| formula | symmetry | system | theory | result |
|---|---|---|---|---|
| europium hydride bromide (100) surface | No. 129 | thickness t = 10.1 Å | HSE06 | calculated VBM–CBM gap 2.15 eV |
| AuCu₅ (100) surface | No. 65 | thickness t = 7.3 Å | r²SCAN | specific surface energy 1.61 J/m^2 |
| ZrTi2MoN2 | P2/m | O substituting for N (next to 4 Ti and 2 Zr), 1 in 8 | HSE06 | substitution energy -1.42 eV |
| Ca2LaYGa4Si4 | C2/m | - | r²SCAN | E_form -0.62 eV per atom |